Crystal	Symmetry	Theory	Remark	Formation energy [eV atom⁻¹]	measured
tetragonal CaCdGe	P4/nmm, #129	TPSS	doubtful: it includes the strain energy of another functional's geometry	-0.5	-
trigonal WRe2O8	P-3m1, #164	DFT-HSE06	doubtful: it includes the strain energy of another functional's geometry	-1.5	-
monoclinic FeB2O4	C2/c, #15	SCAN	not the ground state; doubtful: it includes the strain energy of another functional's geometry	-2.3	-
rhombohedral Ca2LaTaO6	R-3, #148	r2SCAN+rVV10	-	-3.4	-
rhombohedral Pb4CdSe5	R-3m, #166	DFT-PBEsol	-	-0.5	-
Ta3NbMn2	Fmm2	DFT-HSE06	doubtful: it relaxed to a cell whose proportions differ from the given one's by over 8%	0.6	-
AgInSnTeSe3	P1	optB88-vdW	doubtful: it includes the strain energy of another functional's geometry	-0.3	-
Ba4SiP	P4/mmm	DFT (LDA)	-	-0.6	-
orthorhombic LuAlTa2O8	Cmmm, #65	DFT-r2SCAN	-	-3.3	-
monoclinic NbAg3Au	Cm, #8	r2SCAN+SOC	-	0.2	-
orthorhombic Cd2Mg2STeSe2	Amm2, #38	DFT-r2SCAN	-	-1.0	-
orthorhombic AlAsO4	Cmmm, #65	SevenNet-l3i5 (machine-learned potential)	-	-1.9	AlAsO4 (P3121): formation enthalpy -1431.1 kJ/mol (298.15 K)
Ca2SrSn2O7	I4/mmm	DFT-PBEsol	-	-2.4	-
Tl2Ga2S2TeSe	Pm	DFT (LDA)	-	-0.4	-
AgSO4	P-1	MACE-MPA-0 (machine-learned potential)	-	-1.1	-
Tl2Ga2Se3Te	R3m	optB86b-vdW	doubtful: it includes the strain energy of another functional's geometry	-0.3	-
monoclinic Hf2H4SeS3	Cm, #8	r2SCAN+D3(BJ)-ATM	-	-1.1	-
hexagonal ZrAgAl	P-6m2, #187	DFT-r2SCAN	-	-0.3	-
HfPtZn2	F-43m	MACE-MPA-0 (machine-learned potential)	-	-0.6	-
tetragonal Ti2FeIr2PtAl2	P-4m2, #115	DFT-PBEsol	-	-0.9	-
tetragonal AuGaSe2	I-42d, #122	DFT-r2SCAN	-	-0.4	-
orthorhombic perovskite BiInO3	Pna2_1, #33	DFT-r2SCAN	-	-1.5	-
tetragonal ordered Cd0.5Zn0.5O	I-42d, #122	DFT (LDA)	doubtful: it includes the strain energy of another functional's geometry	-1.4	-
orthorhombic TiV2Mo9	Immm, #71	vdW-DF3-opt2	-	-0.1	-